Simulation summary

Boltzmann equation in r2SCAN+rVV10 run on monoclinic Cs3AlSb2 (P21/c, #14), temperature: 300 finished: average lattice thermal conductivity at 300 K (r2SCAN+rVV10) = 0.28 W/(m·K), smallest eigenvalue of the κL tensor at 300 K (r2SCAN-BTE) = 0.25 W/(m·K), ratio of maximum to minimum directional lattice thermal conductivity at 300 K from the Boltzmann transport equation with the r2SCAN functional = 1.28, mean phonon Γ/ω at 300 K (r2SCAN BTE) = 4.96 %, off-diagonal fraction κOD/κL at 300 K (BTE, r2SCAN) = 39.46 %